Simulation summary

(1 1 1) In2Ge2O7 surface (No. 227)
functional: r²SCAN
remark: may be polar
surface energy: 1.6 J/m2

Cr2GaC (No. 194), neutral Ga vacancy (VGa)
functional: r²SCAN
change in net magnetic moment per vacancy: 2.69 μB

Cu2HgGeSeS3 (Pmn21)
functional: the study of doping limits (r2SCAN, against HSE06's band edges)
Fermi-level limit for hole doping, measured upward from the top of the valence band: 0.14 eV
n-type doping limit (E_CBM − EF): 0.198 eV

CuHgInTe3 (No. 8)
functional: r²SCAN
formation energy from the elements: -0.3 eV per atom

cubic CsSnBr3
functional: r2SCAN+rVV10
magnetization M: 0.0 μB per atom

BiAuS2 (No. 11)
functional: HSE06
calculated energy band gap: 1.6 eV

defect chalcopyrite CdIn2Se4 (No. 82), neutral Cd vacancy (VCd)
functional: r2SCAN+rVV10
change in net magnetic moment per vacancy: 0.00 μB

Mg2Mn3O7 (No. 2)
functional: r²SCAN
maximum atomic magnetic moment μ_max: 3.13 μB
magnetization: 0.00 T
energy change from FM to the most stable non-FM ordering: -43 meV per magnetic atom

DyAl (No. 221)
functional: r²SCAN
volume: 23 Å³ per atom

CuNiCr2O8 (No. 2)
functional: r2SCAN+U+rVV10
maximum atomic magnetic moment μ_max: 1.65 μB
magnetization: 0.00 T
energy change from FM to the most stable non-FM ordering: -20 meV per magnetic atom

Fe3CoB4 (No. 6)
functional: r²SCAN
maximum atomic magnetic moment μ_max: 2.12 μB
magnetization: 0.00 T
Fermi-level spin polarization magnitude: 0.00 %
energy change from FM to the most stable non-FM ordering: -44 meV per magnetic atom

(10-13) YHf2B6 surface (No. 191)
functional: PBEsol
surface energy: 2.9 J/m2

chalcopyrite CuAlSe2
functional: r²SCAN
shear modulus: 32 GPa
Young's modulus E: 83 GPa

(0 1 0) β-ZnMoO4 surface
functional: r2SCAN+rVV10
electron affinity (semilocal DFT): 4.79 eV
ionization potential (semilocal DFT): 7.29 eV

(2 2 1) Li3Pd5 surface (No. 65)
functional: BEEF-vdW, on RPBE's structures
E_ads(H) from BEEF-vdW: -0.33 eV
E_ads(S) from BEEF-vdW: -1.53 eV
E_ads(H) − E_ads(S) (BEEF-vdW): 1.20 eV

MnPd5Si (P4/mmm)
functional: r²SCAN
shear modulus: 63 GPa
Young's modulus E: 167 GPa